DFT results

compound, case, theory, remark, result
a shorted capacitor of wurtzite Al0.86B0.14N (0001) between Mo(111) electrodes, "8 cation planes thick, ordered alloy with zigzag chains of the rarer cation, bcc Mo strained to fit the film, abrupt single-domain model, at the interface that the polarization points away from", r2SCAN+rVV10, not checked against measurements, areal density of N(film)–Mo(electrode) contacts 17.9 per nm²; shortest N(film)–Mo(electrode) distance 1.97 Å; mean contact distance between the film's nitrogen and the electrode's molybdenum atoms 2.31 Å; areal density of B(film)–Mo(electrode) contacts 1.8 per nm²; shortest B(film)–Mo(electrode) distance 2.42 Å; mean contact distance between the film's boron and the electrode's molybdenum atoms 2.42 Å
a shorted capacitor of wurtzite Al0.67Sc0.33N (0001) between Mo(110) electrodes, "8 cation planes thick, ordered alloy with zigzag chains of the rarer cation, bcc Mo strained to fit the film, single domain, with Ti in place of the metal of the electrode's first plane at its top interface, polarized toward the top interface, at the interface that the polarization points away from", r2SCAN+rVV10, not checked against measurements; an interface reacted, areal density of N(film)–Mo(electrode) contacts 19.3 per nm²; shortest N(film)–Mo(electrode) distance 2.07 Å; mean contact distance between the film's nitrogen and the electrode's molybdenum atoms 2.33 Å; areal density of Al(film)–Mo(electrode) contacts 14.5 per nm²; shortest Al(film)–Mo(electrode) distance 2.66 Å; mean contact distance between the film's aluminum and the electrode's molybdenum atoms 2.95 Å